Simulation summary

wurtzite aluminum nitride (No. 186), complex of substitutional Ge on the Al site and substitutional C on the N site (Ge_Al–C_N), charge +1, spin 1/2, about Cs symmetry, nucleus: Al with 4 N at 1.88 to 1.93 Å, 4.81 Å from the atom with the most spin
functional: hybrid DFT (HSE06)
remark: the isotropic part lacks core polarization
a_iso(²⁷Al): 3.13 MHz
²⁷Al anisotropic hyperfine constant b (A∥ = a + 2b): 1.37 MHz